{"formula": "cubic boron nitride", "case": "manganese substituting for boron, charge -1, spin 5/2, about Td symmetry, nucleus: B with 4 N at 1.56 to 1.57 Å, 3.61 Å from the atom with the most spin, mean of 6 alike", "xc": "DFT-HSE06", "remark": "in a test radical the isotropic part was over 25% off the all-electron value", "isotropic component of the boron-11 hyperfine interaction [MHz]": -0.05, "dipolar hyperfine coupling T of ¹¹B (A∥ = a_iso + 2T) [MHz]": 0.54}